DFT results

formula, space group, case, method, remark, result
"amorphous multicomponent oxide with In, Ga and Zn cations in a mole ratio of 1:1:4", -, "O atom (neighbours Ga at 1.88 Å (which has 3 O), Zn at 1.95 Å (4 O), Zn at 2.01 Å (4 O), In at 2.39 Å (5 O); 2.67 Å from the defect) at an O vacancy holding one H (charge -1; as H on metal; the missing O was bonded to 1 In, 1 Ga and 1 Zn; nearest metals Ga at 2.0 Å, In at 2.1 Å, Zn at 2.4 Å, In at 3.2 Å and Zn at 3.5 Å)", DFT-r2SCAN, "such values missed their lab check; a learned potential made the glass; it may ionize in a larger cell; metals trap two of the electrons, and in HSE06 such forms are almost never as stable as charge +1", ¹⁷O quadrupole coupling constant (C_Q) -2.24 MHz; quadrupolar asymmetry 0.18
zinc blende indium phosphide, F-43m, "H at an interstitial site (H_i), net spin 1 μB at charge 0 and 0 μB at charge -1, in a metastable form at charge 0", DD-r2SCAN + one-dimensional multiphonon theory with HSE06 coupling, "one charge is never the lowest (negative U); from an extrapolated curve; other routes probably dominate; such values missed their lab check badly, and real capture can be far faster", "σ_p (direct multiphonon, 300 K, q = -1) 7.5e-15 cm²"